Simulation summary

At the SevenNet-0 (machine-learned potential) level, Ru2PtPd in P4/mmm shows a formation energy of 0.15 eV per atom.
At the r²SCAN+rVV10 level, W4Se5STe2 in Cm shows a formation energy of -0.50 eV per atom.
At the DFT (PBEsol) level, MgCd5S4Te2 in Cm shows a formation energy of -0.63 eV per atom.
At the rVV10 level, Zr4S2Se5Te in P3m1 shows a formation energy of -1.35 eV per atom.
At the rev-vdW-DF2 level, rhombohedral BaBiO3 (remark: doubtful: it includes the strain energy of another functional's geometry) shows a formation energy of -2.04 eV per atom.
According to DFT (PBEsol), FeCo2PdN in P4/mmm has a formation energy of -0.12 eV per atom.
At the PET-OMat-S (machine-learned potential) level, PtCuZn4 in C2/m shows a formation energy of -0.26 eV per atom.
According to DFT (PBEsol), ZrTiCl6 in Fm-3m (remark: not the ground state) has a formation energy of -1.65 eV per atom.
According to r2SCAN meta-GGA, Pb2SeS in C2/m has a formation energy of -0.68 eV per atom.
At the TM level, CaS2 in Cmcm shows a formation energy of -1.39 eV per atom.
At the PET-MAD-S 1.6 (machine-learned potential) level, In3AlNSb3 in Amm2 shows a formation energy of -0.03 eV per atom.
At the rev-vdW-DF2 level, NbWSe2Te2 in P3m1 shows a formation energy of -0.41 eV per atom.